compound  symmetry  case  method  remark  result  lab value
hexagonal Hf₂ZnC (101̄0) surface  P6₃/mmc  d_slab = 14.0 Å  r²SCAN+SOC  doubtful: it includes the strain energy of another functional's geometry  surface energy per unit area 2.19 J/m²  -
trigonal CoAl₃ (112̄0) surface  P3̄m1  d_slab = 8.4 Å  EAM (force field)  -  surface energy per unit area 1.92 J/m²  -
BiTeS  C2/m  -  rMS-RPBEl  doubtful: it includes the strain energy of another functional's geometry  ΔHf -0.14 eV atom⁻¹  -
Sr₅Sn₂  -  (001) film, thickness of about 8 Å, with substitution of the outermost Sn by Pb  HSEsol  -  ionization potential 3.07 eV  -
cubic Co₂FeAl  Fm3̄m  Li substituting for Fe (LiFe), 1 in every 8 substituted  MVS  -  density of states within about 0.4 eV of the Fermi energy 0.632 states/eV per atom; spin polarization around the Fermi energy -45.27 %; M_tot per cell 38.97 μB; largest local magnetic moment (spin contribution) 2.967 μB  -
monoclinic CsC₂N₅ (001) surface  C2/c  d_slab = 9.0 Å  r²SCAN+SOC  -  conduction band minimum below the vacuum level 1.99 eV  -
tetragonal LaCuZnGa₂  I4̄m2  -  PBEsol  -  density of states within about 0.4 eV of the Fermi energy 0.439 states/eV per atom  -
triclinic LiZnBO₃  P1̄  neutral native Li interstitial (Liᵢ), 48-atom host supercell, chemical potentials taken from the elemental phases  HSE06  doubtful: it includes the strain energy of another functional's geometry  formation enthalpy 1.35 eV  -
orthorhombic FeIrB  Fdd2  neutral B vacancy (VB), 24-atom simulation cell  HISS  -  density of states within about 0.4 eV of the Fermi energy 0.224 states/eV per atom; spin polarization around the Fermi energy -31.99 %; M_tot per cell 26.5 μB; largest local magnetic moment (spin contribution) 3.391 μB  -
Ta3C2  R-3m  (11-20) surface, 9.4 Å film  PBEsol  -  surface energy per unit area 3.77 J/m²  -
FrCuCl3  C2/c  neutral Cl vacancy (5-fold site), 30-atom cell, from the pure elements  r2SCAN  -  formation enthalpy 1.28 eV  -
tetragonal FeGaAl  I4mm  -  rSCAN  -  computed band-gap energy 0.25 eV  -
Mo6SbAs  Pm-3  -  SG4  -  polycrystalline longitudinal sound velocity 6.090 km/s; transverse elastic wave velocity in the polycrystal 3.144 km/s; Debye temperature (elastic) 420.1 K  -
Ti4Ru5Ge  P4/mmm  -  HSE06  doubtful: it includes the strain energy of another functional's geometry  ΔHf -0.92 eV atom⁻¹  -
TaIrRh  P63/mmc  neutral Rh vacancy, 36-atom cell  r²SCAN+SOC  -  density of states within about 0.4 eV of the Fermi energy 0.566 states/eV per atom  -
tetragonal Ga₅AlSn  P4/mmm  Cd substituting for Sn (CdSn), 1 in every 4 substituted  PET-MAD-S 1.6 (machine-learned potential)  -  substitution energy E_sub -0.21 eV  -
cubic NiCuAl₂ (110) surface  Fm3̄m  d_slab = 4.1 Å  PBEsol+DMFT  -  long-time d-shell moment in the paramagnet (maximum over sites) 0.037 μB; max. d-shell μ_inst 0.941 μB; effective mass enhancement 1.110  -
HfMnIr2Co2Al2  P-4m2  neutral Co-on-Hf antisite, 32-atom cell  r2SCAN  -  density of states within about 0.4 eV of the Fermi energy 0.262 states/eV per atom; spin polarization around the Fermi energy 40.57 %; M_tot per cell 25 μB; largest local magnetic moment (spin contribution) 3.531 μB  -
Ta2WVS8  P3m1  neutral S vacancy (site 5 of 8), 36-atom cell  r²SCAN+D3(BJ)  doubtful: the cells may be in different spin or electronic states, so their differences needn't come from the stated change  density of states within about 0.4 eV of the Fermi energy 0.471 states/eV per atom; spin polarization around the Fermi energy 8.32 %; M_tot per cell 3.068 μB  -
monoclinic Rh₄CuNiAl₆  C2/m  -  r²SCAN+rVV10  -  ΔHf -0.89 eV atom⁻¹  -
orthorhombic Ba₂SrSnTe₄  Amm2  -  PET-OMAD-S (machine-learned potential)  -  Hill shear modulus 15.99 GPa; VRH Young's modulus 40.78 GPa; maximum zone-centre phonon frequency ω_max of the modelled cell 135.3 cm-1; mixing energy relative to Ba₃SnTe₄ and Sr₃SnTe₄ in the Pmm2 structure 11.31 meV per atom; Poisson's ratio νH in the Hill approximation 0.275; polycrystalline longitudinal sound velocity 3.101 km/s  -
In3NAsSb  Cm  -  HSEsol  -  V/N 24.9 Å^3/atom  -
Ba4As  Pm-3m  -  HSE06  -  bulk elastic modulus 17 GPa  -
hexagonal Cu₃Sn (101̄0) surface  P6₃/mmc  d_slab = 4.8 Å  HSE06  -  computed band-gap energy 0.00 eV  bulk Cu3Sn (phase not stated): band gap = 0 eV (a metal, no gap)